Calculated properties

According to PBE0-D3(BJ), the gas-phase reaction ScCp2(OEt) → ScCp2 + OEt has a Sc-O distance to the leaving ligand in the reactant of 1.888 Å, a total Wiberg-Mayer bond order to the leaving ligand of 0.91, a relaxed force constant of the bond that breaks of 265 N/m, a Bader charge on the leaving ligand in the reactant of -0.68 e and an electronic dissociation energy to unrelaxed fragments of 462 kJ/mol.